Calculated properties

Task: estimate the r2SCAN molecular dynamics result for the recoil ejection of RuCl from the surface of initially clean Ru(0001) with 4.0 Cl atoms added per nm² (kick along the outward normal to the group fragment of 1 Ru and 1 Cl as a whole with ligands that it shared with its neighbours, which has 9 Ru-Ru and 2 Cl-Ru bonds to the surface and whose Ru lies 1.95 Å below the highest atom, 0.76 nm² cell at 0 K, one trajectory after a recoil of 9.425 eV).
Answer: potential energy change ΔV at 154.68 fs along the trajectory 7.74 eV, potential energy change ΔV at 199.32 fs along the trajectory 8.12 eV and potential energy change ΔV at 257.37 fs along the trajectory 8.30 eV

Task: estimate the rev-vdW-DF2//r2SCAN+rVV10 result for the reaction Pt(MeCp)Me3 → Pt(MeCp)Me2* + Me* (dissociative adsorption) on bare Co(0001) (0.84 nm² cell) (remark: r2SCAN+rVV10 missed its lab check on barriers).
Answer: E_a from the adsorbed state 0.40 eV, ΔE_TS with reactants at infinite separation as reference -0.34 eV, reverse reaction barrier 1.35 eV and energetic span δE, max(E_j − E_i) with state j after state i 0.40 eV

Q: What does HSE06 ΔSCF on r2SCAN+rVV10 geometries give for a surface O atom (bonded to H and 2 Zn; accepting an H bond from O; 0.1 Å above the adsorbate-free surface's top heavy atom) beside intact adsorbed SiH2I2 on hydroxylated wurtzite ZnO(0001) with a bridging OH density of 5.6 × 10¹⁴ cm⁻² (surface coverage 0.92 nm⁻²) (remark: its lab check passed, but had no case like this; the slab has an unscreened polarization field; the slab's own field lowers the top's lines by roughly 0.2 eV against the substrate's; at best metastable, as a reacted form is lower; a bond of the surface opens)?
A: The BE(O 1s) relative to E_vac of the surface prior to adsorption (single-line experimental calibration) is 534.67 eV and the ΔE_B(O 1s) relative to the substrate line is 1.55 eV.

Task: estimate the r2SCAN result for a defect pair of a fluorine interstitial defect and substitutional tin (Fᵢ–Sn_Si) in Si-I (μ_tot(q = +1) = 0 μB, μ_tot(q = 0) = 1 μB, q = +1 in a metastable atomic configuration) (remark: it has rearranged away from the named sites; one charge is never the lowest (negative U); the pair isn't bound at some charges).
Answer: ΔQ in the one-dimensional configuration coordinate diagram (+1/0) 2.80 amu^½ Å and largest atomic displacement between the +1 and 0 charge states 0.41 angstrom

Task: estimate the rev-vdW-DF2 result for the nitrogen adatom on the (111) face of iridium with a pre-existing adlayer of 3.1 2,4-pentanedionate ligands per nm² (1.61 nm² cell, acac: acetylacetonate) (remark: the layer rearranges into a lower form than its reference; the search may have missed a lower arrangement of the layer).
Answer: Bader charge on the adsorbate (net) -0.76 e, adsorbate-induced work function change 0.02 eV and ω_max of the adsorbate (harmonic) 553 cm^-1

Q: What does TASK on r2SCAN geometries give for C2/m β-Ga₂O₃ with 8.33% Mn-for-Ga substitution (3.2×10²¹ dopants per cm³) (neutral impurity under periodic boundary conditions, site surrounded by 6 O, site-symmetry group m (C_s), cell held at the undoped r2SCAN lattice, without spin-orbit coupling) (remark: not checked against measurements; another form is close in energy, and other methods may prefer it)?
A: The doping-induced valence-band-edge shift ΔE_v for the lowest split component (majority spin) is -0.125 eV, the majority-spin spectral weight of the lowest VBM sublevel is 11 %, the shift due to doping of the second-lowest majority-spin level arising from the splitting of the valence band maximum (VBM) is 0.012 eV and the majority-spin spectral weight of the second-lowest level of the split valence band edge is 81 %.

Q: What does ωB97X-D3(BJ) give for the transition state for protolytic elimination of HI from MoI₄ + (CH₃)₃CNH₂ to form Mo((CH₃)₃CNH)I3 in the gas phase (on the triplet surface)?
A: The length of the developing hydrogen–iodine bond is 1.84 angstrom and the Mayer bond order of the forming H-I bond is 0.72.

Q: What does r2SCAN give for Co interstitial in a-SrTiO₃ (q = +2, mean over supercells) (remark: a learned potential made the glass)?
A: The QTAIM charge of Co at the transition state of migration is 1.19 e, the total magnetic moment at the transition state of migration is 3 Bohr magnetons, the d_min(Co–X), X = any atom, migration saddle point is 1.83 angstrom and the transition-state strain energy of the glass matrix for migration is 3.37 eV.

Q: What does HSE06 on r2SCAN+rVV10 geometries give for Li/Hf co-doped rocksalt AlN with 2.08% Li and 4.17% Hf on the cation sites (zero external stress, random alloy modelled by one Al₄₅Hf₂LiN₄₈ SQS) (remark: this method missed its lab check)?
A: The calculated VBM–CBM gap (counting any defect levels) is 3.42 eV.

Q: What does transition-state theory with Eckart tunneling on ωB97M-V//ωB97X-D3(BJ) give for the vapor-phase ligand metathesis of ReCl₅ with SiH(CH₃)₃ giving ReHCl₄ and SiCl(CH₃)₃ (remark: not checked against measurements; strong spin-orbit coupling is left out)?
A: The common logarithm of the high-pressure limiting rate coefficient in cm³ molecule⁻¹ s⁻¹ at 100 °C is -16.0, the common logarithm of the high-pressure limiting rate coefficient in cm³ molecule⁻¹ s⁻¹ at 200 °C is -15.7, the common logarithm of the high-pressure limiting rate coefficient in cm³ molecule⁻¹ s⁻¹ at 300 °C is -15.5 and the common logarithm of the high-pressure limiting rate coefficient in cm³ molecule⁻¹ s⁻¹ at 400 °C is -15.4.

Task: estimate the PBEsol ΔSCF on r2SCAN+rVV10 geometries result for an N atom (in C8H24N4Ta; bonded to 2 C and Ta; N-C 1.45 Å, N-Ta 2.04 Å) of reacted Ta(NMe2)5 (split into C8H24N4Ta (on Al and Ru), C2H5N (on Al and Ru) and H (on Ru)) on clean RuAl(110) slab (surface coverage 1.00 nm⁻²) (remark: not checked against measurements; other products may be lower; the hole is probably overscreened in this small cell; a charge-transfer final state, so the main line may lie higher).
Answer: core-level N 1s binding-energy shift (relative to N bonded to 2 C and Ta in gaseous Ta(NMe2)5, a mean over 5 such atoms, after adding the adsorbate-free surface's work function) 0.20 eV

Task: estimate the r2SCAN+rVV10 result for Hf₀.₅Zr₀.₅O₂:Sr (3.12 cat%) in the monoclinic P21/c phase with compensating V_O on 1.56% of sites (lattice-matched to the polar phase's (111) plane under +1% biaxial strain, own minimum-energy orientation, cation disorder from a single Zr₁₆Hf₁₅SrO₆₃ SQS).
Answer: mean Bader net atomic charge on strontium 1.58 e

Task: estimate the HSE06 on r2SCAN geometries result for an O atom (bonded to 3 Ga at 1.88 to 2.01 Å) in amorphous In-Ga mixed oxide with a molar In-to-Ga ratio of 1:5 (defect-free quenched configuration #3) (remark: such values missed their lab check; a learned potential made the glass).
Answer: ¹⁷O NMR quadrupolar coupling parameter C_Q 4.01 MHz

Task: estimate the HISS result for Se on O's site in bixbyite In2O3 (Ia-3) (net spin 0 μB at charge +4 and 1 μB at charge +3) (remark: it has rearranged away from the named sites; one charge is never the lowest (negative U); such values missed their lab check).
Answer: Franck–Condon energy E_FC in final charge state +4, from the ground-state geometry of initial charge state +3 2.42 eV, mean number of phonons emitted (Huang–Rhys factor) on relaxing in charge state +4 from the charge +3 geometry 66, ħΩ (charge +4, +4/+3 configuration coordinate) 35 meV and ħΩ (charge +3, +4/+3 configuration coordinate) 22 meV

Q: What does optB88-vdW//rev-vdW-DF2 give for the reaction Pt(CH3)3(Cp)* → Pt(CH3)2(Cp)* + CH3* on Si-terminated PtSi(011) (axes b < a < c) precovered with 3.8 N(CH3)2 per nm² (1.58 nm² cell) (remark: the same calculation in rev-vdW-DF2 missed its lab check on clean surfaces' barriers; it binds differently on the clean surface)?
A: The ΔE_TS relative to the clean surface (gas-phase reference for both) is 0.77 eV.

Q: What does r2SCAN+rVV10 give for a 2-atom Pt cluster on monolayer 1T-PtSe2 (lowest flat-lying form)?
A: The minimum Pt-Pt interatomic distance in the cluster is 2.64 angstrom, the distance to the nearest surface Se atom is 2.34 angstrom, the total Bader charge of the cluster is -0.23 e, the net Hirshfeld spin moment of the cluster is 0.0 Bohr magnetons and the adhesion energy relative to the free cluster frozen in its supported geometry (positive = bound) is 4.09 eV.

Task: estimate the HSE06 ΔSCF on r2SCAN+rVV10 geometries result for a C atom (in C2H5; bonded to 2 H and C, and to Ge of the surface) of reacted ZnEt2 (split into C2H6OZn (with OH from the slab, on O) and C2H5 (on Ge)) on Ge(100)-(2×1), with one OH and one H on each dimer, and every OH on the same side of the row (coverage 0.78 per nm²) (remark: not checked against measurements; other products may be lower).
Answer: C 1s binding energy shift referenced to C bonded to 2 H, C and Zn in gaseous diethylzinc -0.72 eV

Task: estimate the transition-state theory with Eckart tunneling on ωB97M-V//ωB97X-D3(BJ) result for the homogeneous gas-phase protolytic reaction between TiCl₃I and HI producing TiCl₂I₂ and HCl (remark: this method missed its lab check on rates).
Answer: common logarithm of the high-pressure limiting rate coefficient in cm³ molecule⁻¹ s⁻¹ at 100 °C -23.9, common logarithm of the high-pressure limiting rate coefficient in cm³ molecule⁻¹ s⁻¹ at 200 °C -21.6, common logarithm of the high-pressure limiting rate coefficient in cm³ molecule⁻¹ s⁻¹ at 300 °C -20.1 and common logarithm of the high-pressure limiting rate coefficient in cm³ molecule⁻¹ s⁻¹ at 400 °C -19.0

Task: estimate the r2SCAN+rVV10//rev-vdW-DF2 result for the reaction N2H4* → 2 NH2* on Mo(321) precovered with 6.3 I per nm² (1.11 nm² cell) (remark: the same calculation in rev-vdW-DF2 missed its lab check on clean surfaces' barriers; the barrier may be too high, as the path starts above the reactants' lowest state).
Answer: energy barrier for the surface reaction from the adsorbed initial state 0.79 eV, activation energy of the reverse reaction from the separately adsorbed products 3.78 eV and ΔE_TS relative to the clean surface (gas-phase reference for both) 1.10 eV

Q: What does CCSD(T)//ωB97X-D3(BJ) give for the gas-phase dissociative ionization e⁻ + TiCpF2 → TiF2⁺ + Cp + 2 e⁻ (remark: not checked against measurements)?
A: The thermochemical threshold at 0 K is 12.26 eV.

Q: What does r2SCAN give for Al on Ga's site next to interstitial O in β-Ga2O3 (C2/m) (charge +1, at a 6-fold site of Ga and a 3-fold site of O, C1 symmetry, atom: the defect's O, with 1 O and 1 Al as neighbours)?
A: The Einstein frequency along the stiffest axis (all other atoms fixed) is 866 cm^-1, the single-atom vibrational frequency along the axis of intermediate stiffness with all other atoms frozen is 409 cm^-1 and the Einstein-oscillator wavenumber ν̃_E for one atom vibrating along its axis of smallest force constant in an otherwise rigid lattice is 271 cm^-1.

Task: estimate the r2SCAN+rVV10 result for ZrS2 (P-3m1) (1T polytype, in shear on (0001) along [2-1-10], other stresses relaxed) (remark: the indices depend on the axes' setting, which may be turned 180° about c from the usual one).
Answer: true shear stress at a shear strain of 1.4% 0.14 GPa, true shear stress at a shear strain of 3.5% 0.31 GPa, true shear stress at a shear strain of 5.2% 0.43 GPa, true shear stress at a shear strain of 6.1% 0.46 GPa, true shear stress at a shear strain of 7% 0.49 GPa and true shear stress at a shear strain of 8.7% 0.51 GPa

Q: What does HSE06//r2SCAN+rVV10 give for diamond(111), with one H on each top C atom, after replacing 13.7 H per nm² by Cl (0.88 nm² surface cell) (remark: r2SCAN+rVV10 missed its lab check on level shifts; this coverage is unstable against its neighbours, or a lower structure was missed)?
A: The highest occupied energy level in the top half of the slab with respect to vacuum is -6.54 eV and the LUMO level of the upper half of the slab relative to vacuum is -4.06 eV.

Q: What does RPBE on r2SCAN geometries give for Fe migration by the interstitial mechanism in ZrC (Fm-3m)?
A: The Fe magnetic moment at the saddle point is 1.02 Bohr magnetons.

Task: estimate the r2SCAN result for tetragonal ZrO₂:Ba,Nb (P42/nmc, 6.25% Ba and 12.5% Nb relative to all cations) (zero external stress, random alloy modelled by one Zr₂₆Nb₄Ba₂O₆₄ SQS) (remark: the same calculation in r2SCAN+rVV10 missed its lab check; the tetragonal cell is distorted, and is tetragonal only on average).
Answer: ΔE relative to the polar Pca2_1 phase -11.6 meV per formula unit

Q: What does r2SCAN+rVV10 give for V_O near the interface of orthorhombic HfO₂ with its (100) face on amorphous SiO₂ (0.3 Å into the orthorhombic HfO2 from interface 1, total charge 0, reaction: the O vacancy + H2 → 2 H on its cations) (remark: one path at one site in one model; the bonds that change differ from those named; not checked against measurements)?
A: The ΔE_IS vs. neutral site + H₂(g) is 0.01 eV, the TS energy referenced to the separated reactants, neutral site and gas-phase H₂ is 1.34 eV and the E_FS relative to neutral site + H₂(g) is -0.49 eV.

Q: What does HISS give for C on Si's site near the interface of nitrided SiO2 on the polar faces of 4H-SiC (0.7 Å into the 4H-SiC from interface 1, the Si face, (0001), of 4H-SiC against nitrided SiO2, at a site bonded to 3 C + 1 N, Fermi level at the VBM of 4H-SiC, against graphite and Si) (remark: one site in one model; not checked against measurements)?
A: The defect formation energy in charge state +2 is 4.81 eV, the defect formation energy in charge state +1 is 4.36 eV, the defect formation energy in charge state 0 is 5.15 eV, the defect formation energy in charge state -1 is 8.67 eV and the defect formation energy in charge state -2 is 12.30 eV.

Q: What does HSE06 give for N on O's site next to Nb on Zr's site in monoclinic ZrO2 (P21/c) (charge -1, spin 1/2, on the O site with 4 Zr at a mean 2.21 Å, about C1 symmetry, nucleus: Nb with 6 O at 2.03 to 2.28 Å and 1 N at 2.04 Å, part of the defect and with the most spin) (remark: not checked against measurements)?
A: The ⁹³Nb quadrupole coupling constant e²Qq/h is 89.3 MHz and the η_Q is 0.54.

Task: estimate the HSE06 result for cadmium replacing magnesium (Cd_Mg) in rock-salt MgO (charge +1, spin 1/2, about D2h symmetry, nucleus: Mg with 6 O at 2.05 to 2.12 Å, 2.12 Å from the atom with the most spin, mean of 2 alike) (remark: the isotropic part lacks core polarization).
Answer: ²⁵Mg HFC principal component A_ii (smallest in magnitude) 0.10 MHz, intermediate-magnitude principal value of the ²⁵Mg hyperfine tensor 1.31 MHz and largest-magnitude principal value of the ²⁵Mg hyperfine tensor 1.32 MHz

Q: What does PBEsol give for the band of the skeletal bend at C bonded to three C and Ru (the 2nd highest in wavenumber of 3 such; 2 modes per cell) at the reacting site after the step Ru(dmbd)(CO)3 → Ru(dmbd)(CO)2* + CO* (dmbd = 2,3-dimethylbutadiene) on bare W(110) (1.1 nm² cell) (remark: such values missed their lab check in r2SCAN+rVV10; the product may have lower forms)?
A: The intensity-weighted mean harmonic frequency is 482 cm^-1.

Q: What does RPBE on r2SCAN geometries give for palladium replacing silicon (Pd_Si) in tetragonal MoSi₂ (I4/mmm, No. 139) (rich limits from the elemental reference phases or the onset of spontaneous vacancy formation, neglecting secondary compound phases) (remark: not checked against measurements; may not be converged with the cell's size)?
A: The heat of solution of bulk palladium at the Mo-rich limit is 1.32 eV and the heat of solution of bulk palladium at the Si-rich limit is 2.01 eV.

Q: What does transition-state theory on rev-vdW-DF2//r2SCAN+rVV10 give for the reaction O-Al(iBu)2* + NH3 → O-Al(iBu)(NH2)* + isobutane (co-reactant's ligand exchange; following O-H* + Al(iBu)3 → O-Al(iBu)2* + isobutane; the grafted Al is bonded to one O and one OH of the surface) on hydroxylated α-cristobalite SiO₂(101) (single silanols, 4.9 OH/nm²) (1.63 nm² supercell) (remark: r2SCAN+rVV10 missed its lab check on barriers; a barrierless path may exist)?
A: The base-10 logarithm of the forward reaction rate (s⁻¹ per vacant site) for the gaseous reactant at 1 Torr and 200 °C is 4.7, the base-10 logarithm of the forward reaction rate (s⁻¹ per vacant site) for the gaseous reactant at 1 Torr and 300 °C is 4.3, the base-10 logarithm of the forward reaction rate (s⁻¹ per vacant site) for the gaseous reactant at 1 Torr and 400 °C is 4.0, the decadic logarithm of the unimolecular rate constant (s⁻¹) for reaction of the adsorbed complex at 100 °C is 2.7, the decadic logarithm of the unimolecular rate constant (s⁻¹) for reaction of the adsorbed complex at 200 °C is 4.8 and the decadic logarithm of the unimolecular rate constant (s⁻¹) for reaction of the adsorbed complex at 300 °C is 6.2.